compound & symmetry & theory & formation energy per atom [eV/atom] \\
\hline
Au$_{3}$SrZn$_{2}$ & P6/mmm & optB88-vdW & -0.50 \\
BaScHg2Al2 & P-3m1 & SCAN & -0.60 \\